Calculated properties

cubic diamond (C), Si_C-H_i associate, net magnetization 1 μB (q = 0), 0 μB (q = -1), metastable geometry for q = 0 by HSE06 (remark: the pair isn't bound at some charges; such values missed their lab check) → emission width at 0 K (electron capture at charge 0) 0.39 eV, emission width at 0 K (hole capture at charge -1) 0.42 eV
4H-SiC, Cl_C-C_i associate, hexagonal C site, spin moment 1 μB in charge state 0 and 0 μB in charge state -1 by HISS (remark: it has rearranged away from the named sites; such values missed their lab check) → emission width at 0 K (hole capture at charge -1) 0.50 eV
alpha-Al2O3, point defect Cu_Al, μ_tot(q = -1) = 1 μB, μ_tot(q = -2) = 0 μB by HSE06 (remark: such values missed their lab check) → emission width at 0 K (electron capture at charge -1) 0.62 eV, emission width at 0 K (hole capture at charge -2) 0.61 eV
baddeleyite-type HfO2, Ca_Hf-F_i associate, net magnetization 1 μB (q = -2), 0 μB (q = -3), metastable geometry for q = -3 by HSE06 (remark: one charge is never the lowest (negative U); the host also self-traps holes; such values missed their lab check) → emission width at 0 K (hole capture at charge -3) 0.52 eV
beta-Si3N4 (P63/m), Mg_Si-Si_N associate, at the N site with 3 Si neighbors (average distance 1.73 Å), spin moment 1 μB in the 0 charge state and 0 μB in the -1 charge state, with the -1 charge state in a metastable structure by HSE06 (remark: such values missed their lab check) → emission width at 0 K (electron capture at charge 0) 0.53 eV, emission width at 0 K (hole capture at charge -1) 0.55 eV
ZrHfO4 (Pc), Sc_Hf-H_i associate, μ_tot(q = 0) = 0 μB, μ_tot(q = -1) = 1 μB by DD-r²SCAN (remark: one charge is never the lowest (negative U); the host also self-traps holes; such values missed their lab check) → emission width at 0 K (hole capture at charge -1) 0.64 eV
GaP, point defect P_Ga, μ_tot(q = +2) = 0 μB, μ_tot(q = +1) = 1 μB by r²SCAN (remark: such values missed their lab check) → emission width at 0 K (electron capture at charge +2) 0.15 eV, emission width at 0 K (hole capture at charge +1) 0.23 eV
monoclinic ZrO2 (P21/c), Pt on Zr's site, net spin 0 μB at charge -2 and 1 μB at charge -3 by HSE06 (remark: one charge is never the lowest (negative U); the host also self-traps holes; such values missed their lab check) → emission width at 0 K (hole capture at charge -3) 0.64 eV
GaN, Mg_Ga-V_Ga associate, net magnetization 2 μB (q = 0), 3 μB (q = -1), metastable geometry for q = 0 by HISS (remark: may be a broken-symmetry spin state; the spin is unsure; such values missed their lab check) → emission width at 0 K (hole capture at charge -1) 0.43 eV
GaAs, Te_As-V_Ga associate, μ_tot(q = -1) = 1 μB, μ_tot(q = -2) = 0 μB by r²SCAN (remark: depends on the cell's size; such values missed their lab check) → emission width at 0 K (electron capture at charge -1) 0.10 eV, emission width at 0 K (hole capture at charge -2) 0.08 eV